Computed values

Crystal & Space group & Theory & ΔH_f [eV/atom] & experiment \\
\hline
Ti₃PdAl₂ & R-3m, rhombohedral & r²SCAN & -0.5 & - \\
Heusler Mn₂VAl & Fm-3m, cubic & GGA-PBE & -0.3 & - \\
MnPO4 & C2/c & r²SCAN & -2.3 & - \\
RbCuCl₂ & C2/c, monoclinic & r2SCAN+rVV10 & -1.5 & - \\
KBa₂GdO₄ & P-42₁c, tetragonal & r2SCAN+rVV10 & -2.8 & - \\
La2MgSb2 & P4/mbm & r²SCAN & -1.1 & - \\
CsFeO2 & Fd-3m & GGA-PBE & -1.5 & - \\
PuCrH₈ & P4/nnc, tetragonal & r²SCAN & -0.1 & - \\
CaNb₂O₄ & Pc, monoclinic & r²SCAN & -2.9 & - \\
ZnCoSeS & I2₁2₁2₁, orthorhombic & r²SCAN & -0.6 & - \\
LaYNi4 & F-43m & r²SCAN & -0.3 & - \\
Ca₃AgRuO₆ & C2, monoclinic & r²SCAN & -2.1 & - \\
MnInOsO6 & P-421m & r²SCAN & -1.5 & - \\
CsCaAu3Bi2 & P-3m1 & r2SCAN+rVV10 & -0.3 & - \\
In₂SiF₆ & Fm-3m, cubic & r2SCAN+rVV10 & -2.8 & - \\
Na₃H₂(BH₄) & Cmc2₁, orthorhombic & r²SCAN & -0.3 & - \\
BaMn₂N₂ & P2₁/c, monoclinic & r²SCAN & -0.6 & - \\
LiAuSn & P6₃/mmc, hexagonal & r²SCAN & -0.4 & - \\
Ca₂BeP₂ & Pmmn, orthorhombic & r²SCAN & -1.1 & - \\
RbLi3TiS4 & R3m & r2SCANh & -1.6 & - \\
Ti₂CuAlB₅ & Cmcm, orthorhombic & r²SCAN & -0.8 & - \\
CeNiGe & P6₃/mmc, hexagonal & r²SCAN & -0.7 & - \\
NaLa₂SbO₆ & P2₁/c, monoclinic & GGA-PBE & -2.5 & - \\
Ca₂NbMoO₆ & P2₁/c, monoclinic & r²SCAN & -2.9 & - \\
NaNbO₂ & P6₃/mmc, hexagonal & r²SCAN & -2.5 & - \\
KVO₃ & Pbcm, orthorhombic & r2SCAN+rVV10 & -2.6 & formation enthalpy -1170 kJ/mol (orthorhombic) \\
LaMgSnI & P-3m1, trigonal & GGA-PBE & -0.9 & - \\
SrZn₂OS₂ & Imm2, orthorhombic & HSE & -1.6 & - \\
Li2CaHfF8 & I-4 & GGA-PBE & -3.6 & - \\
CsMn₄AsSe₃ & Amm2, orthorhombic & r2SCAN+rVV10 & -0.9 & - \\
Co₂O₃ & Pbcn, orthorhombic & r2SCAN+U & -1.1 & - \\
Ra₂YNbO₆ & Fm-3m, cubic & r²SCAN & -3.3 & - \\